Calculated properties

compound & space group & case & functional & remark & N(E) within ~0.2 eV of E$_{F}$ [states/eV per atom] \\
\hline
HfNbS4 & P2/m & sheet, 1 layer & DFT (LDA) & doubtful & 0.412 \\